PtSeS [P3m1], conduction-band electrons by HSE06 with spin–orbit coupling -> Seebeck coefficient α for a doping density of 1e+18/cm³ at 600 K -598 μV/K, Seebeck coefficient α for a doping density of 1e+19/cm³ at 600 K -465 μV/K, Seebeck coefficient α for a doping density of 1e+20/cm³ at 600 K -279 μV/K, Seebeck coefficient α for a doping density of 1e+21/cm³ at 600 K -136 μV/K
SrCaO2 [I41/amd] by r²SCAN -> Fröhlich α (electrons) 2.70, binding energy of the electron polaron 167 meV, effective mass of the electron polaron 1.0 m₀, Fröhlich electron-phonon coupling parameter for holes 4.83, E_bind of the hole polaron 310 meV, hole effective mass including the polaron correction 8.8 m₀